Calculated properties

When PdMgLa(11-20) (P-62m) (alternative termination) is calculated with DFT-r2SCAN, the surface energy is 1.0 J/m². When Ni5Pr (P6/mmm) is calculated with DFT-r2SCAN, the shear modulus is 68 GPa and the Young's modulus is 177 GPa. We ran DFT-r2SCAN on Nb13KO33 (Pmmm) and found that its mean surface energy of the equilibrium shape is 0.34 J/m², its share of the equilibrium shape on its main form of face is 73 %, its flatness of the equilibrium shape is 4.98, its elongation of the equilibrium shape is 1.5, its sphericity of the equilibrium shape is 0.56 and its formation energy of a 5 nm particle is -2.787 eV per atom. When Pa3TlO8 (R-3m) is calculated with DFT-PBEsol, the computed least direct gap is 1.62 eV. When the (101) surface of Co6O7(OH)5 (P21/m) (on: anion) is calculated with r2SCAN+U, the adsorption energy of H on an anion is -2.01 eV. When LiGdHg22Cd8S32 (P1) is calculated with r2SCAN+rVV10 (remark: the magnetic order is undecided), the largest atomic moment is 6.97 μB, the magnetisation is 0.05 T and the lead of parallel spins over the best other order is 0.0 meV per magnetic atom. When AlRu11CrGe11(01-11) (P3) is calculated with DFT-r2SCAN, the surface energy is 1.8 J/m². We ran DFT-r2SCAN on Bi11TlPd6 (Cm) and found that its bulk modulus is 53 GPa. When Ca15RhO32 (C2) is calculated with DFT-r2SCAN, the volume is 12 Å³ per atom. We ran r2SCAN+U on Ti11NiO24 (Cmmm) and found that its computed band gap is 0.8 eV. When CoNi2 (Cmcm) is calculated with DFT-r2SCAN, the energy of formation is 0.0 eV per atom. When Bi2Al2La8Ba2O3 (I4/mmm) is calculated with DFT-r2SCAN, the density is 6.44 g/cm³, the energy above competing phases is 25 meV/atom, the cohesive energy is 4.83 eV/atom and the states at Fermi level is 0.67 per eV per atom. We ran DFT-r2SCAN on Sr2HfTaO6 (P21/c) and found that its density is 7.84 g/cm³, its energy above competing phases is 63 meV/atom, its cohesive energy is 6.86 eV/atom and its states at Fermi level is 0.22 per eV per atom. When W3AlScO12 (P213) is calculated with DFT-r2SCAN, the shear modulus is 26 GPa and the Young's modulus is 67 GPa. We ran DFT-r2SCAN on Os4WHfSc2(01-18) (R-3m) and found that its work function is 4.5 eV. When Pt3RhSb4 (P-3m1) is calculated with DFT-r2SCAN, the bulk modulus is 141 GPa.